Sc₃YSi₆N₈O₆ (Cm, no. 8) by DFT-r2SCAN (remark: doubtful: it includes the strain energy of another functional's geometry) -> ΔE_mix vs. P4̄21m Y₂Si₃N₄O₃ and P4̄21m Sc₂Si₃N₄O₃ 0.298 meV per atom